First-principles data

1. Ta2WC3 in I4/mmm: r²SCAN+rVV10 formation energy from the elements -0.42 eV atom⁻¹
2. monoclinic InGaAl₄P₂Sb₄ in Cm, No. 8: optB86b-vdW (remark: doubtful: it includes the strain energy of another functional's geometry) formation energy from the elements -0.23 eV atom⁻¹